1. a-In–Ga–Zn–O with cation ratio In:Ga:Zn = 5:1:6, O atom (bonded to 2 In, 1 Ga and 1 Zn; 3.94 Å from the defect) at an O vacancy holding one H (charge -1; as H on metal; the missing O was bonded to 1 In and 3 Zn; nearest metals Zn at 1.6 Å, Zn at 1.8 Å, In at 2.0 Å, Zn at 2.2 Å and Zn at 3.1 Å): r²SCAN (remark: such values missed their lab check; a learned potential made the glass; it may ionize in a larger cell; metals trap two of the electrons, and in HSE06 such forms are almost never as stable as charge +1) oxygen-17 quadrupolar coupling C_Q 3.33 MHz, quadrupole asymmetry parameter η 0.56
2. gas-phase protonolysis TS for SiH₂Cl₂ + CH₃OH → SiHCl₂OCH₃ + H₂, singlet reaction channel: ωB97X-D3(BJ) r_H–H (bond being formed) 1.14 Å, forming-bond H-H bond order (Mayer) 0.35
3. TiN(001)/amorphous HfO₂/TiN(001) with an excess of 5.2 O atoms nm⁻², Hf atom (bonded to 7 O at 2.04 to 2.35 Å; 2.8 Å from the defect's centre; 3.5 Å into the amorphous HfO2 from the electrode's outer plane) at H on O's site (2.6 Å into the amorphous HfO2 from the electrode's outer plane) in a stack: PBEsol ΔSCF on r2SCAN geometries (remark: atoms' shifts narrowly missed their lab check; one small model of the interface; the stack has a lower, rebuilt form; atoms move off their sites; a final state screened by an electron from the metal, up to 1 eV under the poorly screened one; the frozen core made Hf's shifts 21% too large in test molecules) ΔE_B(Hf 4f) relative to the same atom in the defect-free system -0.09 eV, contribution of initial-state effects to the hafnium 4f XPS shift compared with the same atom without the defect -0.10 eV, final-state contribution to the Hf 4f core-level shift relative to the same atom without the defect 0.01 eV
4. Ru interstitial in a-Zn₂SiO₄, for q = +2, averaged over cells with only the lowest-energy site of each counted: r²SCAN (remark: this method missed its lab check; a learned potential made the glass) shortest interatomic distance from Ru 1.99 Å
5. zinc blende InAs (F-43m, cubic), In-site Ti, +1 charge state, 1 × 10²⁰ defects per cm³, excluding phonon scattering by free carriers: HSE06 (partly with r2SCAN force constants) + T-matrix and Boltzmann transport (remark: the same calculation in r2SCAN missed its lab check on dopants that give free carriers; the defect's scattering is probably a little low) phonon thermal conductivity degradation (T = 300 K) 36 %, additional thermal resistivity at 300 K 21 m K/kW
6. an isolated pair of neutral Rb and Sn atoms, lowest electronic state found, relative to the separate atoms: scalar-relativistic LDA (remark: not checked against measurements) V(r = 0.3 Å) 10884.3 eV, V(r = 0.35 Å) 7439.4 eV, V(r = 0.4 Å) 5204.0 eV, V(r = 0.45 Å) 3674.5 eV, V(r = 0.5 Å) 2680.8 eV, V(r = 0.6 Å) 1540.7 eV
7. pristine Cu(111), reaction HfCp(NMe2)3 → C11H22HfN3* + H* (by C-H scission; HfCp(NMe2)3 = (cyclopentadienyl)tris(dimethylamido)hafnium) at a full inhibitor layer of acetic acid (bound by AcOH → C2H3O2* + ½ H2; 6.7 per nm²), 1.48 nm² surface unit cell, gas-phase pressure of 10 Pa: transition-state theory on r2SCAN+rVV10 (remark: not checked against measurements; a product has no bond to the surface, and might desorb; the inhibitors move aside, over an unknown barrier; with estimated vibrations) log10 k_r (reverse reaction, k_r in s⁻¹) at 250 °C 3.7
8. Pd on Ti's site in amorphous Ti42C17N41, mean over sites: r²SCAN (remark: not checked against measurements; a learned potential made the glass) substitutional formation energy referenced to bulk Pd and bulk Ti 4.08 eV
9. Zn on the Ti site at the (011) twin boundary in C54 TiSi₂, one solute atom per 1.13 nm², Miller indices for the setting with short a, intermediate b and long c: PBEsol (remark: not checked against measurements) ΔE_seg for the lowest-energy segregation site, bulk TiSi₂ substitutional reference (negative = attractive) -0.60 eV
10. alpha-quartz SiO2 (P3221), interstitial Au, net spin 1 μB at charge 0 and 0 μB at charge -1, in a metastable form at charge 0: HSE06 (remark: one charge is never the lowest (negative U); such energies were too low in their lab check) E_em for electron capture at q = 0 (vertical, if radiative) 3.60 eV, vertical photoionisation energy for electron release from charge state -1 5.58 eV, vertical emission energy for recombination of a valence band hole with the defect in charge state -1 2.25 eV, vertical valence-band-to-defect transition energy, initial charge 0 4.22 eV
11. Mo self-diffusion along the coincidence interface of Mo(110) with bcc Ta(110), coincidence lattice with 9:8 surface cells, θ = 19.5°, ε(Ta) = 1.1%, 1.1%: RPBE (remark: the same calculation in r2SCAN missed its lab check; an idealized interface; metastable, as the host can rebuild around the defect; the defect probably lies lower away from the interface; an atom of the conductor has entered the other material) E_m^SIA along [-111] for Mo 0.20 eV, E_m^SIA along [1-12] for Mo 0.20 eV
12. isolated Ca⁰–Ba⁰ atom pair, zero of energy at infinitely separated atoms, lowest electronic state obtained: scalar-relativistic Hartree-Fock (remark: not checked against measurements) V(r = 0.7 Å) 645.5 eV, V(r = 0.8 Å) 420.6 eV, V(r = 0.9 Å) 288.0 eV, V(r = 1 Å) 200.5 eV, V(r = 1.1 Å) 139.0 eV, V(r = 1.2 Å) 97.50 eV
13. a-Ga₂O₃, Ga atom (bonded to 5 O; 2.76 Å from the defect) at interstitial H (charge -1; as a hydroxyl; nearest metals Ga at 2.4 Å, Ga at 2.7 Å, Ga at 2.8 Å, Ga at 2.9 Å and Ga at 3.1 Å): r²SCAN (remark: not checked against measurements; a learned potential made the glass; metals trap two of the electrons, and in HSE06 such forms are almost never as stable as charge +1; without the cell's charged background, about 0.2 eV higher per unit of positive charge; with the core hole its sign may differ) initial-state contribution to the Ga 1s binding energy shift from the average over Ga atoms in the defect-free film -0.12 eV, defect-induced initial-state shift in the Ga 1s binding energy of the same atom 0.12 eV
14. cubic rocksalt (B1) GaN with 50% lutetium substitution on the cation sublattice, 0 GPa, Ga₂₄Lu₂₄N₄₈ quasirandom supercell, single configuration: r2SCAN+rVV10 mean q_B(Ga) 1.61 e, mean q_B(Lu) 1.97 e, mean q_B(N) -1.79 e
15. free-standing HfO₂ slab (parent phase: tetragonal P42/nmc, orientation: (112), cation layers: 8), indexing cell 3.6 Å × 3.6 Å × 5.2 Å, O-to-NH substitution density of 3 per 36 Å² per side: one-shot HSE06 on r2SCAN+rVV10 orbitals and geometries (remark: not checked against measurements; sensitive to the arrangement of H; the k-mesh can miss a band edge) VBM depth below the mean vacuum level of the two faces 5.21 eV, E_vac − E_CBM averaged over both faces 0.89 eV, theoretical electronic band gap (counting any surface states) 4.32 eV
16. Hf₀.₅Zr₀.₅O₂ in the monoclinic P21/c phase, epitaxially strained to the (111) plane of the polar phase at 0% biaxial strain, in its own lowest-energy orientation, single Hf₁₆Zr₁₆O₆₄ SQS: r²SCAN (remark: not checked against measurements; the monoclinic phase is strongly distorted) average clamped static dielectric constant 26.0, low-frequency clamped dielectric constant normal to the film, long axis at about 55° and twofold axis at about 55° to the normal, normal within its acute angle 22.0, average high-frequency dielectric constant ε_∞ 4.69, ε_min^S (static, smallest principal value) 16.3, intermediate principal component of the static permittivity tensor (clamped) 24.3, highest principal static relative permittivity at constant strain 37.5
17. gas-phase dissociative electron attachment e⁻ + MoCl(OEt) → MoCl⁻ + OEt: B2GP-PLYP-D3(BJ)//ωB97X-D3(BJ) (remark: not checked against measurements; a ground state's spin is unsure; a structure keeps a stray imaginary mode) E_th (thermochemical, 0 K) 2.62 eV
18. reaction Ru(chd)* → Ru* + chd* on Ru(10-15), chd: 1,3-cyclohexadiene: rev-vdW-DF2 (remark: this method puts whole depositions too far uphill) reaction energy for separately adsorbed reactants and products 0.02 eV
19. a 4-atom Ti cluster on bare cubic TaN(100), distorted, lowest form found, unreacted with the surface: r2SCAN+rVV10 (remark: this method missed its lab check; rests on an intact structure that is metastable against reacting with the surface; the slab's magnetism may be an artefact; a soft, vacancy-free slab, unlike the real crystal) cluster binding energy per atom vs. separated adatoms on the surface (positive = bound) 0.97 eV, ΔE for detaching one adatom to infinite separation on the surface 1.90 eV, energy per atom relative to the bulk metal 0.45 eV, per-atom atomization energy of the supported cluster, to free atoms and the bare surface 4.42 eV, E_2 + E_2 − E_N (adsorbed clusters, N the total number of atoms) 1.72 eV
20. amorphous InGaZnO4, O vacancy holding one H (charge 0; as H on metal; the missing O was bonded to 2 In and 1 Zn; nearest metals In at 1.9 Å, In at 2.2 Å, Zn at 2.4 Å, Ga at 3.4 Å and Ga at 3.6 Å): HSE06 on r2SCAN geometries (remark: not checked against measurements; a learned potential made the glass; it may ionize in a larger cell; this form is never the stable one in HSE06) standard deviation of the complete electron paramagnetic resonance line shape from hyperfine coupling to indium, gallium and hydrogen nuclei 582.8 mT, RMS field spread σ_B of the whole In, Ga and H EPR hyperfine pattern about its center of gravity (largest single-nucleus contribution excluded) 148.1 mT, normalized participation ratio of the spin density (~170-atom cell) 0.036
21. Mo(110) (one adatom), added Mo atom (originally bonded to 4 Mo) carrying 1 acac, surface unit cell of 1.75 nm²: r2SCAN+rVV10 (remark: a state may be metastable) Bader net atomic charge (NAC) of Mo 0.58 e, Q_Bader(ligands, total) -1.67 e, Mo atom outward displacement 0.03 Å, shortest bond length between the Mo atom and the surface 2.43 Å, remaining surface coordination of the Mo atom, ligands excluded 4
22. Si-doped, O-deficient polar orthorhombic Pca2_1 Hf₀.₅Zr₀.₅O₂ with Si on 6.25% of cation sites and uncompensated vacancies on 3.12% of O sites, zero external stress, single Hf₁₅Zr₁₅Si₂O₆₂ SQS cell, concerted ferroelectric switching via tetragonal geometry: r²SCAN (remark: the same calculation in r2SCAN+rVV10 missed its lab check; the polar phase is strongly distorted; real films switch at far lower fields) intrinsic coercive field from max. dE/dP along the path, forward switching 12.8 MV/cm, theoretical intrinsic coercivity from the steepest slope of the polarization-reversal path, backward 5.1 MV/cm
23. post-reactive complex for Zn(C₂H₅)₂ + BH₃ → ZnH(C₂H₅) + BH₂CH₂CH₃ (ligand exchange, gas phase), total electron spin 0: ωB97X-D3(BJ) separation of the boron and carbon atoms between which the reaction forms a bond 1.61 Å, Mayer bond order of the new B–C bond made by the reaction 1.09
24. the aqueous cleavage of the Si-Ge bond of SiH(SiH3)2-GeH3 (a cluster model of SiGe) by HF2⁻, 3 further explicit waters, etchant at 1 mol/L, associative path: LC-ωPBE-D3(BJ)/SMD//B3LYP-D4 (remark: this method missed its lab check) reactant-complex free energy at 25 °C, referenced to the free reactants 31.0 kJ mol⁻¹, Gibbs energy of activation Δ‡G for TS1 measured from the isolated reactants (formation of the Si-F bond, 25 °C) 73.5 kJ mol⁻¹, ΔG(INT) vs. separated reactants (adduct, 25 °C) 70.7 kJ mol⁻¹, G_rel of the second TS (Si–Ge bond rupture with 2 H transfers, 25 °C, isolated reactants = 0) 128.2 kJ mol⁻¹, free energy of the product complex with respect to the isolated reactants at 25 °C -19.3 kJ mol⁻¹
25. an interstitial O2 molecule in amorphous In-Zn oxide (In:Zn = 1:2), charge -1, as a superoxide ion, with O bonded to Zn at 2.13 Å, Zn at 2.27 Å, and O bonded to Zn at 2.15 Å, In at 2.40 Å: r²SCAN (remark: a learned potential made the glass) internuclear separation of the bonded O–O pair 1.330 Å, highest harmonic vibrational frequency of the defect atoms (host fixed) 1140 1/cm, average partial charge of that oxygen from Bader analysis -0.43 e
26. copper diffusion along the Σ5 (210)[001] symmetric tilt grain boundary in fcc aluminum: PBEsol (remark: the same calculation in r2SCAN missed its lab check) E_m of the Cu–vacancy complex on Al sites, ∥ [001] 0.85 eV, E_m of the Cu–vacancy complex on Al sites, ∥ [1-20] 0.94 eV, migration energy of the Cu interstitial or interstitialcy along [001] 0.77 eV, migration energy of the Cu interstitial or interstitialcy along [1-20] 1.06 eV
27. B- and P-doped silica glass with B:P:Si = 3:2:14 (simulated as Si₂₈B₆P₄O₇₅), one Xe atom, migration saddle point at a single cell's bottleneck, within a ring of 7 Si, 1 B, 3 P and 11 O, nearest atom of the unperturbed glass 2.22 Å from the center, Xe–O the shortest contact at 2.84 Å: r2SCAN+rVV10 (remark: the glass is a bond-switching model) atoms-in-molecules (AIM) charge on xenon 0.06 e, largest single-atom displacement of the glass network 0.92 Å, glass strain energy 1.01 eV
28. solid Zr(C5H4Me)2Cl2, molecular crystal, space group Pnma, 4 formula units per primitive cell, hypothetical packing copied from the Hf analogue: r2SCAN+rVV10//rev-vdW-DF2 (remark: the same calculation in rev-vdW-DF2 missed its lab check on differences between like compounds) electronic sublimation energy (no vibrational corrections) 127.7 kJ mol⁻¹, ΔH_sub(298 K) 122.6 kJ mol⁻¹
29. amorphous Al₂O₃ with 7.2 OH groups/nm², Al atom (bonded to 3 Cl, and to O of the surface) of intact adsorbed AlCl3, at a coverage of 0.90/nm²: HSE06 ΔSCF on r2SCAN+rVV10 geometries (remark: not checked against measurements; one small patch, and a learned potential made the glass; the surface is metastable, as it has a lower form; a bond of the surface opens) ΔE_B(Al 2p3/2) relative to Al bound to 3 Cl in AlCl₃(g) -2.64 eV
30. Cu4Al (P213), r2SCAN structure: r2SCAN + Boltzmann transport with a constant mean free path (remark: this method missed its lab check; the mean Hall coefficient's sign depends on the scattering that is assumed) normal Hall coefficient at 295 K (low field, negative for n-type conduction) 3.17 ×10⁻¹⁰ m³/C
31. SiC (P6₃mc, hexagonal), B on C's site at the C core of the basal 90° Shockley partial, 4H polytype, Burgers vector 1/3⟨1-100⟩, line along ⟨11-20⟩, glide plane (0001), core structure: glide set, with the single-period reconstruction, one defect per 12.3 Å of line: r²SCAN nearest-neighbour distance of B in the bulk, charge state -1 1.91 Å, Lowdin charge of B, bulk defect in charge state -1 -1.15 e
32. amorphous Si₃N₄ with 4.3 NH₂ and 4.3 NH per 100 Å² of surface, tris(dimethylamino)silane adsorbed, 1.16 nm² surface unit cell, gas-phase pressure of 10 Pa: transition-state theory on HSE06-D3(BJ)//r2SCAN+rVV10 (remark: not checked against measurements; one patch of a glass that a learned potential made; the reference surface relaxed to a lower form; the slab has a lower form) log10 θ_eq of the intact molecule at 250 °C, neglecting reactions -6.2